DFT results

Within r²SCAN, a (11-20) slab of rhombohedral NaBiS2 (sodium bismuth sulfide) (R-3m) (thickness t = 8.1 Å) is found to have a surface energy of 0.41 J/m2.

Within GGA-PBEsol, CdHgSeTe (P3m1) is found to have a lowest optical phonon at the zone centre (negative if imaginary) of 24.63 cm⁻¹.

Within GGA-PBE, the (010) surface of Fe3Pd (Cmmm) (4.2 Å film) is found to have a work function of 4.75 eV.

Substitutional antimony on the phosphorus site (SbP) in orthorhombic FePI (Pmn21) (1-in-8 replacement) was studied in LDA, where its computed widest gap near the Fermi level equals 0.284 eV and its computed gap between filled and empty levels equals 0.284 eV.

Within LDA+SOC, a sheet of TaNbSe2S2I4 is found to have an electron affinity of 3.95 eV.

monoclinic Co-Ir compound CoIr2 (C2/c) was studied in GGA-PBEsol, where its lattice constant a equals 4.549 Å, its lattice constant b equals 7.836 Å, its lattice constant c equals 4.584 Å, its density equals 19.17 g/cm³, its mean distance to the nearest neighbour equals 2.577 Å and its β of the conventional cell equals 109.9 °.

Within GGA-PBEsol, MnCo7 (R-3m) is found to have a lattice constant a of 3.935 Å and a lattice constant c of 19.30 Å.

Within LDA, substitutional silicon on the arsenic site (SiAs) (site 5 of 5) in trigonal Al4Ga2PAs5 (P3m1) (1-in-15 replacement) is found to have a lattice constant a of 3.936 Å, a lattice constant c of 19.54 Å, a mean distance from the doped site to its 4 nearest neighbours of 2.395 Å and a change in volume per atom of -0.008 %.

Within GGA-PBEsol, a neutral zinc vacancy (VZn) (site 1 of 5) in monoclinic Zn5Se2Te3 (Cm) (pure-element reservoirs, 30-atom supercell) is found to have a formation energy of 2.53 eV.

Within PBE0@PBE, a (110) slab of HP3-SiS2 (thickness t = 9.5 Å) is found to have a computed band gap of 4.28 eV.

Within r²SCAN, rhombohedral SiSn (R-3m) is found to have a density of states within about 0.4 eV of the Fermi level of 0.211 states/eV per atom.

Al3GaAs4 (P-43m) was studied in GGA-PBEsol, where its volume equals 22.9 Å³/atom.